At the optB86b-vdW level, ordered Rb0.5Cs0.5IO3 (Pm) shows a calculated VBM–CBM gap of 2.50 eV.